Computed values

CsRbTeF6 in P3, +1% biaxial strain in the (0001) plane, other dimensions held by r2SCAN meta-GGA => lowest optical-branch frequency at the BZ center (negative for an imaginary mode) 39.20 cm⁻¹, one-third of the trace of the high-frequency dielectric tensor 2.333, long-wavelength index of refraction (isotropic average) 1.527, birefringence n∥ − n⊥ relative to the optic axis -0.053
hexagonal Al₂PtHf₆ in P6̄2m, P = 2 GPa by r2SCAN meta-GGA => lowest optical-branch frequency at the BZ center (negative for an imaginary mode) 86.77 cm⁻¹
tetragonal In₂Cu in P4/mmm by BEEF-vdW => lowest optical-branch frequency at the BZ center (negative for an imaginary mode) 47.70 cm⁻¹
monoclinic GaAlIn₂P₂Sb₂ in Cm by r2SCAN meta-GGA => lowest optical-branch frequency at the BZ center (negative for an imaginary mode) 43.84 cm⁻¹
monoclinic Sr₂N₂Cl in C2/c by HSE06 hybrid DFT => lowest optical-branch frequency at the BZ center (negative for an imaginary mode) 86.85 cm⁻¹
tetragonal ZnCaBa in I4mm by PET-OMAD-S (machine-learned potential) => lowest optical-branch frequency at the BZ center (negative for an imaginary mode) 71.85 cm⁻¹
rhombohedral Al₄NP₃ in R3m by DFT (PBEsol) => lowest optical-branch frequency at the BZ center (negative for an imaginary mode) 78.11 cm⁻¹
tetragonal PbAg₂SrS₄ in I4̄2m, +1.5% uniaxial deformation along [100] by r2SCAN meta-GGA => lowest optical-branch frequency at the BZ center (negative for an imaginary mode) 60.20 cm⁻¹
cubic PtCs₂ in Fm3̄m by DFT (PBEsol) => lowest optical-branch frequency at the BZ center (negative for an imaginary mode) 55.33 cm⁻¹, lattice thermal conductivity at 300 K, averaged over x, y and z 0.851 W m⁻¹ K⁻¹, isotropic average of the lattice thermal conductivity tensor at 300 K in the absence of isotopic disorder 0.851 W m⁻¹ K⁻¹
hexagonal close-packed Pt by r2SCAN meta-GGA => lowest optical-branch frequency at the BZ center (negative for an imaginary mode) -35.23 cm⁻¹
Mg3O2Se in Immm by DFT (PBEsol) => lowest optical-branch frequency at the BZ center (negative for an imaginary mode) -195.0 cm⁻¹
InSbS4 in P2/m, -1% uniaxial strain along [010] by MACE-MPA-0+D3(BJ) (machine-learned potential) (remark: doubtful: it relaxed to a cell whose proportions differ from the given one's by over 8%) => lowest optical-branch frequency at the BZ center (negative for an imaginary mode) 74.59 cm⁻¹
orthorhombic InB₃Sb₂As₂ in Amm2, (001) biaxial strain, ε = -3% by r2SCAN meta-GGA => lowest optical-branch frequency at the BZ center (negative for an imaginary mode) 30.16 cm⁻¹
orthorhombic Al₄PtNi₃ in Pmmm by DFT (PBEsol) => lowest optical-branch frequency at the BZ center (negative for an imaginary mode) 53.42 cm⁻¹
tetragonal Al₃In₂As₅ in I4̄m2 by r2SCAN meta-GGA => lowest optical-branch frequency at the BZ center (negative for an imaginary mode) 50.68 cm⁻¹, lattice thermal conductivity at 300 K, averaged over x, y and z 21.21 W m⁻¹ K⁻¹, lattice thermal conductivity perpendicular to the c axis at 300 K 25.21 W m⁻¹ K⁻¹, isotropic average of the lattice thermal conductivity tensor at 300 K in the absence of isotopic disorder 21.24 W m⁻¹ K⁻¹
orthorhombic AlMo₂Ti in Ama2 by PET-MAD-S 1.6 (machine-learned potential) => lowest optical-branch frequency at the BZ center (negative for an imaginary mode) 147.7 cm⁻¹
orthorhombic AlGaLiSc in Pmmm by r2SCAN meta-GGA => lowest optical-branch frequency at the BZ center (negative for an imaginary mode) 134.6 cm⁻¹
tetragonal SnHgAgCuS₄ in I4̄ by PET-MAD-S 1.6 (machine-learned potential) => lowest optical-branch frequency at the BZ center (negative for an imaginary mode) 30.88 cm⁻¹
orthorhombic HfCu₂Rb₂S₄ in C222, +3% uniaxial deformation along [001] by DFT (PBEsol) => lowest optical-branch frequency at the BZ center (negative for an imaginary mode) 53.15 cm⁻¹
tetragonal Ga₂CuLiSe₄ in I4̄ by vdW-DF => lowest optical-branch frequency at the BZ center (negative for an imaginary mode) 52.31 cm⁻¹
hexagonal IrHfGe in P6̄m2 by DFT (PBEsol) => lowest optical-branch frequency at the BZ center (negative for an imaginary mode) 102.5 cm⁻¹
orthorhombic Rh₃AsP in I2₁2₁2₁, (100) biaxial strain, ε = +2.4% by PET-OMat-S (machine-learned potential) => lowest optical-branch frequency at the BZ center (negative for an imaginary mode) -58.15 cm⁻¹
monoclinic NiCoZr₂ in P2₁/m, P = 4 GPa by DFT (PBEsol) => lowest optical-branch frequency at the BZ center (negative for an imaginary mode) 95.25 cm⁻¹
CaMgZn2In in I-4m2, on the lattice of CaMgZn2Al by HSE06 hybrid DFT => lowest optical-branch frequency at the BZ center (negative for an imaginary mode) 98.43 cm⁻¹
alpha-hexacelsian (Al₂BaSi₂O₈) by r2SCAN meta-GGA => lowest optical-branch frequency at the BZ center (negative for an imaginary mode) 85.27 cm⁻¹
tetragonal ZnLiCsSe₂ in I4̄m2 by DFT (PBEsol) => lowest optical-branch frequency at the BZ center (negative for an imaginary mode) 58.39 cm⁻¹, one-third of the trace of the high-frequency dielectric tensor 5.401, long-wavelength index of refraction (isotropic average) 2.324, birefringence n∥ − n⊥ relative to the optic axis -0.162
rhombohedral ZnK₄Sb₂ in R3̄m, (101̄0) in-plane biaxial strain of +2%, no out-of-plane cell relaxation by PET-OMAD-S+D3(BJ) (machine-learned potential) => lowest optical-branch frequency at the BZ center (negative for an imaginary mode) 23.09 cm⁻¹
rhombohedral Cd₂YSbO₆ in R3, in the unit cell of YCd₂BiO₆ by HISS => lowest optical-branch frequency at the BZ center (negative for an imaginary mode) 85.33 cm⁻¹
cubic Li₃N in Pm3̄m by DFT (PBEsol) => lowest optical-branch frequency at the BZ center (negative for an imaginary mode) 251.1 cm⁻¹, lattice thermal conductivity at 300 K, averaged over x, y and z 17.43 W m⁻¹ K⁻¹, isotropic average of the lattice thermal conductivity tensor at 300 K in the absence of isotopic disorder 18.14 W m⁻¹ K⁻¹
Al4NAs2Bi in I-4 by HSE06 hybrid DFT => lowest optical-branch frequency at the BZ center (negative for an imaginary mode) 91.65 cm⁻¹
triclinic InAlTeS₅ in P1 by PET-MAD-S 1.6 (machine-learned potential) (remark: doubtful: this method may have relaxed the cell to another structure than the given one) => lowest optical-branch frequency at the BZ center (negative for an imaginary mode) 52.59 cm⁻¹
Ca2AuCu in P4/mmm by HSE06 hybrid DFT => lowest optical-branch frequency at the BZ center (negative for an imaginary mode) 33.62 cm⁻¹